When KLi₂NpI₆ (R3) is calculated with r2SCAN+rVV10, the net magnetic moment is 0.40 μB/atom.
We ran r2SCAN on NaLi₂PdF₈ (P2/m) and found that its net magnetic moment is 0.08 μB/atom.